Calculated properties

4H-SiC (P63mc), P on C's site, 4H polytype, quasi-cubic (k) C site, charge +1, no free-carrier scattering, 1e20 defects/cm³, averaged over directions
functional: HSE06 (partly with r2SCAN force constants) + T-matrix and Boltzmann transport
remark: the same calculation in r2SCAN missed its lab check on dopants that give free carriers; the defect's scattering is probably a little low
300 K lattice thermal conductivity with phonon MFPs boundary-limited to 20 nm: 27.3 W/(m·K)
300 K lattice thermal conductivity with phonon MFPs boundary-limited to 100 nm: 64.5 W/(m·K)
300 K lattice thermal conductivity with phonon MFPs boundary-limited to 1000 nm: 144 W/(m·K)

β-N$_{4}$Si$_{3}$, calcium-for-silicon substitution, charge state -2, free-carrier scattering neglected, defect concentration 1 × 10²⁰ cm⁻³, directionally averaged
functional: r2SCAN + T-matrix and Boltzmann transport
remark: this method missed its lab check on dopants that give free carriers; the defect's scattering is probably a little low; this method makes the pure crystal's conductivity far too high
lattice thermal conductivity at 300 K with defect scattering from force-constant changes only: 58.3 W/(m·K)

AlN, titanium-for-aluminum substitution, charge-neutral paramagnetic centers with 1 unpaired electron, N$_{def}$ = 1×10^20 cm^-3
functional: HSE06 (partly with r2SCAN force constants) + T-matrix and Boltzmann transport
remark: the same calculation in r2SCAN missed its lab check; leaves out scattering by the defect's spin or reorientation
κ$_{lat}$ perpendicular to c at 300 K: 181 W/(m·K)
phonon thermal conductivity parallel to the c-axis at T = 300 K: 177 W/(m·K)

β-Ga$_{2}$O$_{3}$, erbium-for-gallium substitution, octahedral Ga site, neutral charge state, defect concentration 1 × 10²⁰ cm⁻³, lattice parameters b < c < a
functional: HSE06 (partly with r2SCAN force constants) + T-matrix and Boltzmann transport
remark: the same calculation in r2SCAN missed its lab check
lattice thermal conductivity along the a axis at 300 K: 9.65 W/(m·K)
phonon thermal conductivity in the b direction at 300 K: 15.8 W/(m·K)
lattice thermal conductivity κ$_{L}$ along c* at 300 K: 12.5 W/(m·K)

cubic C (Fd$\bar{3}$m, No. 227), substitutional palladium dopant, q = +2, without phonon-carrier scattering
functional: PBEsol (partly with r2SCAN force constants) + T-matrix and Boltzmann transport
remark: the same calculation in r2SCAN missed its lab check on dopants that give free carriers; from a small supercell, whose images affect the defect strongly
300 K lattice thermal conductivity at a defect density of 1E17 cm-3: 2290 W/(m·K)
phonon thermal conductivity at 300 K and a defect density of 1 × 10¹⁸ cm⁻³: 2140 W/(m·K)
phonon thermal conductivity at 300 K and a defect density of 1 × 10¹⁹ cm⁻³: 1540 W/(m·K)
lattice contribution to the thermal conductivity at 300 K with 1 × 10²⁰ defects per cm³: 536 W/(m·K)